We ran TASK on an As dangling bond (backed by one Al, one Ga and one In) with added S near the interface of Al2O3 on As-terminated In0.5Ga0.5As(001) (0.8 Å into the In0.5Ga0.5As from interface 2, the lower As-terminated (001) face of In0.5Ga0.5As against Al2O3) (remark: one site in one model; one charge is only metastable; a lower structure may be missing; the passivant also bonds to other atoms; the same calculation in HSE06 missed its lab check) and found that its thermodynamic charge-state transition energy (+1/0) from the valence band top of In₀.₅Ga₀.₅As is -0.13 eV.